First-principles data

Q: What does DFT-HSE06 give for BaAuZn2Ga (space group Imm2)?
A: The density of states within about 0.2 eV of the Fermi level is 0.405 states/eV per atom.

Q: What does DFT-r2SCAN give for FeNiAl2 (space group P4/mmm) (keeping the FePdAl2 lattice)?
A: The density of states within about 0.2 eV of the Fermi level is 0.491 states/eV per atom and the mean Fermi velocity is 3.286 10⁵ m/s.

Task: estimate the DFT-PBEsol result for NiAu8 (space group I4/mmm).
Answer: density of states within about 0.2 eV of the Fermi level 0.384 states/eV per atom, shear modulus (Hill average) 24.95 GPa, Young's modulus (Hill average) 71.53 GPa, elastic constant C11 213.4 GPa, elastic constant C12 150.9 GPa and elastic constant C13 171.7 GPa

Q: What does DFT (LDA) give for ZrTi2PdO (space group I4/mcm)?
A: The density of states within about 0.2 eV of the Fermi level is 0.848 states/eV per atom.

Task: estimate the DFT-r2SCAN result for Sr2Cu2TiSe5 (space group C2/m).
Answer: density of states within about 0.2 eV of the Fermi level 0.200 states/eV per atom

Q: What does rev-vdW-DF2 give for In2GaN2As (space group P3m1)?
A: The density of states within about 0.2 eV of the Fermi level is 0.103 states/eV per atom.

Q: What does optB88-vdW give for Hf2PS2 (space group R-3m)?
A: The density of states within about 0.2 eV of the Fermi level is 0.324 states/eV per atom.

Task: estimate the SOGGA result for BaCu2AsP (space group I4mm) (keeping the BaRh2AsP lattice).
Answer: density of states within about 0.2 eV of the Fermi level 0.497 states/eV per atom

Q: What does LDA (VWN) give for NbRuCo2 (space group P4/mmm) (on the lattice of VRuCo2)?
A: The density of states within about 0.2 eV of the Fermi level is 0.907 states/eV per atom, the mean Fermi velocity is 3.734 10⁵ m/s and the largest spin moment on one atom is 0.000 μB.

Task: estimate the HSE12s+SOC result for Au7Rh (space group Fm-3m).
Answer: density of states within about 0.2 eV of the Fermi level 0.447 states/eV per atom

Q: What does DFT-PBEsol give for TaW2Si6 (space group C222)?
A: The density of states within about 0.2 eV of the Fermi level is 0.244 states/eV per atom, the shear modulus (Hill average) is 162.8 GPa, the Young's modulus (Hill average) is 392.3 GPa, the Poisson's ratio (Hill average) is 0.204, the longitudinal speed of sound in a polycrystal is 6.715 km/s and the transverse speed of sound in a polycrystal is 4.093 km/s.

Task: estimate the OFR2 result for HfNbCGa (space group P6_3mc) (keeping the HfNbCSn lattice).
Answer: density of states within about 0.2 eV of the Fermi level 0.320 states/eV per atom

Q: What does DFT-PBEsol give for SrRhGa (space group P4/nmm) (biaxially strained by -0.75% in the (001) plane)?
A: The density of states within about 0.2 eV of the Fermi level is 0.328 states/eV per atom, the energy relative to the unstrained cell is 1.130 meV/atom and the mean in-plane stress, positive in tension is -0.930 GPa.

Q: What does vdW-DF2 give for BaCaZnAg (space group Amm2)?
A: The density of states within about 0.2 eV of the Fermi level is 0.751 states/eV per atom and the mean Fermi velocity is 3.817 10⁵ m/s.

Task: estimate the DFT-r2SCAN result for YNiZn4 (space group R3m) (on the lattice of YPdZn4).
Answer: density of states within about 0.2 eV of the Fermi level 0.551 states/eV per atom

Q: What does rVV10 give for HfSnSe2Te2 (space group P-3m1)?
A: The density of states within about 0.2 eV of the Fermi level is 0.396 states/eV per atom, the shear modulus (Hill average) is 11.61 GPa, the Young's modulus (Hill average) is 30.78 GPa, the elastic constant C11 is 72.44 GPa, the elastic constant C12 is 26.31 GPa and the elastic constant C13 is 13.04 GPa.